Simulation summary

Calculations on As substituting for the C atom at a dangling-bond site (three Si back bonds) near the interface between SiO2 and the polar faces of 4H-SiC (interface 2 (SiO2 on the carbon face, (000-1), of 4H-SiC), 0.9 Å into the 4H-SiC) with HISS (remark: one site in one model; shallow levels aren't counted) yield a stable charge state at the VBM of 4H-SiC of 1 e and a q at EF = E_CBM (4H-SiC) of 0.00 e.
With PW6B95-D3(BJ)//ωB97X-D3(BJ), we obtain for the gas-phase ligand-exchange reaction MoBr4 + SiH2Cl2 → MoHBr3 + SiHBrCl2 (remark: not checked against measurements) an enthalpy of reaction at 298 K of 37.1 kJ mol⁻¹.
With HSE06, we obtain for N incorporated on the O sublattice neighboring N incorporated on the O sublattice in polar orthorhombic hafnium oxide (Pca21) (charge +3, spin 1/2, on the O site with 3 Hf at a mean 2.10 Å and the O site with 4 Hf at a mean 2.18 Å, about C1 symmetry, nucleus: O with 4 Hf at 2.14 to 2.28 Å, 4.39 Å from the atom with the most spin) (remark: the electron may be partly the host's own) a ¹⁷O isotropic hyperfine coupling constant of -2.84 MHz, a ¹⁷O dipolar hyperfine coupling T (A∥ = a_iso + 2T) of -1.30 MHz, a net spin within the atom's Voronoi cell of 0.007 electrons and a p-orbital spin population in the atom's PAW sphere of 0.006 electrons.
Calculations on the reaction O-H* + O-NbCl4* → (O)2NbCl3* + HCl (later ligand exchange; following O-H* + NbCl5 → O-NbCl4* + HCl; the grafted Nb is bonded to one O and one OH of the surface) on amorphous SiO2 surface with an OH density of 4.1 nm⁻² (1.45 nm² simulation cell) with transition-state theory on HSE06-D3(BJ)//r2SCAN+rVV10 (remark: r2SCAN+rVV10 missed its lab check on barriers; a higher saddle may lie on the way; one patch of a glass that a learned potential made; the products lie above the transition state) yield a log k (base 10, s⁻¹), 100 °C of 5.9, a log k (base 10, s⁻¹), 200 °C of 7.3, a log k (base 10, s⁻¹), 300 °C of 8.1 and a log k (base 10, s⁻¹), 400 °C of 8.8.